Computed values

compound & space group & system & method & remark & result \\
\hline
Zr₂O₂SeS & P4mm & - & r2SCAN+rVV10 & - & net magnetization 0.00 μB/atom \\
W₄BeB₄(151) & Cmcm & - & r²SCAN & - & work function Φ 4.77 eV \\
PdB(130) & Cmcm & - & r²SCAN & - & work function Φ 4.91 eV \\
CsSc3Te5 & P21/m & - & r2SCAN+rVV10 & - & net magnetization 0.00 μB/atom \\
Al₂SiB₂ & P6₃mc & - & r²SCAN & - & theoretical Eg 0.34 eV \\
Ca₂LaYGa₂O₈ & Pmc2₁ & - & HSE06 & - & theoretical smallest direct band-gap energy Eg,dir 5.64 eV \\
Mg₃WO₆ & R3̄ & - & DD-RSH-CAM with spin-orbit coupling & - & theoretical Eg 6.24 eV \\
Ni₂VPb(001) & Pmm2 & slab: large & RPBE & - & hydrogen adsorption energy calculated with the RPBE functional -0.18 eV; RPBE adsorption energy of OH 0.78 eV; RPBE adsorption energy of H relative to that of OH -0.96 eV \\
FeSi₅O₁₂ & P2 & - & r2SCAN+U & - & E_form -2.73 eV atom⁻¹ \\
Nb₂CP(101̄0) & P6₃/mmc & - & r²SCAN & on (10−10), O next to Nb, H to Nb and P & dissociation barrier of adsorbed H₂O (r2SCAN) 0.61 eV; transition-state energy ETS for dissociative adsorption of H₂O (r²SCAN) -0.27 eV \\
Cu₃TaSe₂S₂ & Pmn2₁ & - & DD-r2SCANH with spin-orbit coupling & - & minimum direct energy gap less the fundamental gap with the dielectric-dependent hybrid DD-r²SCANH 0.09 eV \\
Zn₂SbI & I4̄2d & - & HSE06 & - & theoretical Eg 2.08 eV \\
Sc5Pd4Pt5ZnSn4 & I-4 & - & LDA & - & shear modulus 36 GPa; elastic modulus 101 GPa \\
Ra₂GeO₄ & C2/m & - & r²SCAN & - & E_form -2.58 eV atom⁻¹ \\
CaSnTe2 & Fd-3m & - & r2SCAN+rVV10 & - & V/N 32.4 Å3/atom \\
PdGaSn & F-43m & (331) surface & PBEsol & - & surface energy γ 0.90 J/m2 \\
Na2Ta6C7 & P-3m1 & - & r²SCAN & - & calculated density 10.44 g/cm³; cohesive energy 7.28 eV atom⁻¹; D(EF) 0.158 per eV per atom \\
Y₇Cu₁₆Sc₈AsTe₃₂ & Cm & - & HSEsol & - & theoretical Eg 0.84 eV \\
Hf₄TaN₅ & I4/m & - & r²SCAN & - & V/N 11.4 Å3/atom \\
Ca2LaSbO6 & P21/c & - & r2SCANh, of the electrons alone, at long wavelengths & - & index of refraction 1.908; linear birefringence 0.042 \\
Cs₂Rb₃Sr₂Ta₂O₈F₃ & C2 & - & r²SCAN & - & V/N 24.2 Å3/atom \\
Sr₂InN & Cmcm & - & r²SCAN & - & theoretical Eg 0.00 eV \\
Y2Be2SiO7 & P21 & - & r²SCAN & - & theoretical smallest direct band-gap energy Eg,dir 5.18 eV \\
KBaCaYTe₄ & P2/m & - & r2SCAN+rVV10 & - & calculated density 4.68 g/cm³; formation energy with respect to competing phases 18 meV atom⁻¹; cohesive energy 4.28 eV atom⁻¹ \\
Rb₃₁BaAcTi₇O₃₂ & P1 & - & r2SCANh & - & net magnetization 0.00 μB/atom \\
Hf₃SnN₂(101̄0) & P6₃/mmc & - & r²SCAN & - & work function Φ 3.00 eV \\
MgGe3O7 & P-1 & - & r²SCAN & - & E_form -1.99 eV atom⁻¹ \\
YHfN2 & R-3m & dilute O solute & r²SCAN & - & E_sol(O_N) -5.51 eV; ΔH_sol(O on N site) at saturation 0.86 eV; relaxation volume of O on the N site -0.2 Å3 \\
BaSn2TeSe2 & P-3m1 & - & r2SCAN+rVV10 & - & shear modulus 25 GPa; elastic modulus 64 GPa \\
ScCr5Te9 & P6322 & - & r2SCAN+rVV10 & - & V/N 25.6 Å3/atom \\
HgSbAs & R3m & - & r2SCAN+D4 & - & sliding barrier ΔE_slide 2.97 meV Å⁻²; energy barrier for interlayer sliding at the more resistant gap if two exist 2.97 meV Å⁻² \\
MgCdSb₄SiBr₈ & Cm & - & HSE06 & - & theoretical Eg 1.34 eV \\